Simulation summary

Task: estimate the r2SCAN result for RbScO2 [No. 129].
Answer: average electron effective mass 1.10 m₀

Q: What does PBEsol give for Be2Hg2SeS3 [Pm]?
A: The average electron effective mass is 0.16 m₀.

Task: estimate the r²SCAN+rVV10 result for Lu4Si3GeO14 [Pm].
Answer: average electron effective mass 0.52 m₀

Task: estimate the r2SCAN result for Cd2Be2SSe3 [No. 156].
Answer: average electron effective mass 0.20 m₀

Q: What does vdW-DF3-opt2 give for CsNaMgSe2 [No. 119]?
A: The average electron effective mass is 0.23 m₀.

Q: What does r2SCAN give for sodium metaborate (NaBO2) [No. 122]?
A: The average electron effective mass is 0.55 m₀.

Q: What does GAM give for Cs2AgSb [No. 63]?
A: The average electron effective mass is 0.20 m₀.

Q: What does PBEsol+D3 give for Zn2GeSeS3 [No. 8] (remark: doubtful)?
A: The average electron effective mass is 0.27 m₀.

Task: estimate the r2SCAN result for Al5P2As2Sb [No. 44].
Answer: average electron effective mass 0.33 m₀

Task: estimate the rVV10 result for RhAlCl6 [C2] (remark: doubtful).
Answer: average electron effective mass 3.72 m₀

Q: What does rMGGAC give for Cu2CdSnS2Se2 [No. 42]?
A: The average electron effective mass is 0.12 m₀.

Task: estimate the r2SCAN result for Sr2MgSb2 [Cmc21].
Answer: average electron effective mass 0.31 m₀

Task: estimate the HSE06 result for TiAuIn [No. 216].
Answer: average electron effective mass 0.53 m₀

Q: What does BEEF-vdW give for SnSiSSe3 [P3m1]?
A: The average electron effective mass is 0.42 m₀.

Task: estimate the HISS+SOC result for CsTl2BiF6 [R3].
Answer: average electron effective mass 1.14 m₀

Task: estimate the PBEsol result for GaAlBAs3 [No. 44].
Answer: average electron effective mass 0.33 m₀

Task: estimate the PBEsol result for Sc2Ga3N5 [Imm2] (remark: doubtful).
Answer: average electron effective mass 0.79 m₀

Q: What does SCAN+rVV10 give for ordered GaTe0.5S0.5 [No. 12]?
A: The average electron effective mass is 0.30 m₀.

Task: estimate the PBEsol result for potassium hexafluorotantalate(V) (KTaF6) [No. 225] (remark: doubtful).
Answer: average electron effective mass 7.33 m₀

Q: What does PBEsol give for LuTaS4 [No. 15] (remark: doubtful: the gap is so narrow that the bands may be inverted)?
A: The average electron effective mass is 0.33 m₀.

Q: What does r²SCAN+D3(BJ) give for Rb2CdGeSe4 [No. 121]?
A: The average electron effective mass is 0.50 m₀.

Q: What does PBEsol+U give for Zn2SnSe2S2 [No. 5]?
A: The average electron effective mass is 0.19 m₀.

Task: estimate the HSE06 result for MgZnSi2P4 [I-4].
Answer: average electron effective mass 0.33 m₀

Task: estimate the r2SCAN result for Zn3InAlSeS5 [No. 146].
Answer: average electron effective mass 0.25 m₀